Simulation summary

Task: estimate the transition-state theory on optB88-vdW//r2SCAN+rVV10 (no better than guessing on published processes) result for the initial uptake of bis(tert-butylimido)bis(dimethylamido)molybdenum with no inhibitor on bare Cu(111) surface relative to amorphous SiO2 with 4.1 OH nm⁻² (precursor partial pressure 10 Pa) (remark: r2SCAN+rVV10 missed its lab check on sticking probabilities; first steps on ideal surfaces, not a film's selectivity; one patch of a glass that a learned potential made; the limits are for a further step that takes 1 s or no time; the slab has a lower form; this approach missed its lab check on selectivity; uptake on SiO2 may be too high).
Answer: lower bound on the base-10 logarithm of the uptake rate on Cu(111) relative to SiO2 at 350 °C -5.4